According to DFT-r2SCAN, Rh₂NiTe₄ (No. 227) has a volume of 22.8 A^3/atom. According to DFT-r2SCAN, ZrY₂O₅ (No. 62) has a volume of 11.8 A^3/atom.